DFT results

Calculations on TiFe2GaC2 (P63/mmc) with DFT-PBEsol yield a density of 6.89 g/cm3, an energy above the convex hull of competing phases of -6 meV atom⁻¹ and a total density of states (TDOS) at E_F of 0.68 per eV per atom.
Calculations on Hf3GaN5 (C2/m) with DFT (r2SCAN) yield a formation energy from the elements of -1.54 eV atom⁻¹.
With r2SCAN+rVV10, we obtain for ZnSi2Bi2 (P-1) a density of 7.09 g/cm3, an energy above the convex hull of competing phases of 69 meV atom⁻¹, a cohesive energy of the solid of 3.21 eV atom⁻¹ and a total density of states (TDOS) at E_F of 0.15 per eV per atom.
With DFT (r2SCAN), we obtain for NiCrC (Pmn21) an atomic volume of 10.2 Å³ per atom.
Calculations on SiAs2S5 (R-3m) with r2SCAN+rVV10 yield a formation energy from the elements of -0.24 eV atom⁻¹.
Calculations on Fe3GaRh2O9 (R-3c) with r2SCAN+U yield a net magnetization after relaxing the spin orientations of 0.00 T and a net magnetisation per magnetic atom with non-collinear spins allowed of 0.00 μB.
Calculations on IrLuRb2O6 (Fm-3m) with DFT (r2SCAN) yield a density of 7.54 g/cm3, an energy above the convex hull of competing phases of 15 meV atom⁻¹, a cohesive energy of the solid of 4.84 eV atom⁻¹ and a total density of states (TDOS) at E_F of 0.52 per eV per atom.
Calculations on Mn4O8H3 (P-1) with r2SCAN+U (remark: the magnetic order is undecided) yield a net spin moment of 0.00 μ_B/atom.
With r2SCAN+rVV10, we obtain for SnFr4Te4 (I-42m) a net spin moment of 0.00 μ_B/atom.
With r2SCAN+rVV10, we obtain for OsSbSe (Pbca) a modulus of rigidity of 104 GPa and a Young modulus of 256 GPa.
Calculations on SiAsSe (P2/m) with r2SCAN+rVV10 yield a density of 4.09 g/cm3 and a cohesive energy of the solid of 3.78 eV atom⁻¹.
Calculations on Sb3Te2S (P-3m1) with vdW-DF3-opt2 yield a net spin moment of 0.00 μ_B/atom.
Calculations on Cr2Ge (I4/mcm) with DFT (r2SCAN) yield a net spin moment of 0.00 μ_B/atom.
With DFT (r2SCAN), we obtain for antifluorite Be2Si an atomic volume of 12.3 Å³ per atom.
With r2SCAN+rVV10, we obtain for V2Bi (I4/mmm) (remark: the magnetic order is undecided) a largest atom-resolved magnetic moment of 1.85 μB, a saturation magnetisation μ_0M_s of 0.00 T and an abs(P(E_F)) of 0.00 %.
With DFT (r2SCAN), we obtain for Zn4NiY (Cmcm) a density of 6.92 g/cm3, a cohesive energy of the solid of 2.74 eV atom⁻¹ and a total density of states (TDOS) at E_F of 0.576 per eV per atom.
With hybrid DFT (HSE06), we obtain for MnMg3Cu3O8 (C2/m) a calculated E_g of 3.01 eV.
Calculations on Sc2PdO4 (P21/c) with DFT (r2SCAN) yield a formation energy from the elements of -2.82 eV atom⁻¹.
With DFT (r2SCAN), we obtain for Al2B5 (C2/m) a density of 2.92 g/cm3, an energy above the convex hull of competing phases of 26 meV atom⁻¹ and a total density of states (TDOS) at E_F of 0.15 per eV per atom.
Calculations on GaNiO3 (P21/c) with r2SCAN+U yield a largest atom-resolved magnetic moment of 1.56 μB, a saturation magnetisation μ_0M_s of 0.25 T and a min(E_non-FM) − E_FM of 6 meV per magnetic atom.
Calculations on W4Ti3B8 (Immm) with DFT (r2SCAN) yield a net spin moment of 0.00 μ_B/atom.
Calculations on Ruddlesden–Popper FeSr2O3F with r2SCAN+U yield a bulk elastic modulus of 109 GPa.
Calculations on CoBiBa2O5 (Pnma) with r2SCAN+U yield an atomic volume of 17.6 Å³ per atom.
Calculations on BaLiAs (P-6m2) with r2SCAN+rVV10 yield an atomic volume of 26.8 Å³ per atom.